DFT results

ZnInTlSiTe$_4$ (space group I222) was studied in vdW-DF-cx (remark: doubtful: the cell and its end members may not have kept one structure), where its energy of mixing from Tl2ZnSiTe4 and In2ZnSiTe4 in the I-42m structure equals 1.422 meV/atom.